First-principles data

orthorhombic Ge1 Hf1 O8 Ti1 Zr1 (space group Pmmm, #47) / MACE-MPA-0 (machine-learned potential) / Debye temperature ΘD from the average sound velocity: 583.8 K
tetragonal N2 S1 Se1 Ta2 (space group P4mm, #99) / PET-OMat-S (machine-learned potential) / Debye temperature ΘD from the average sound velocity: 378.2 K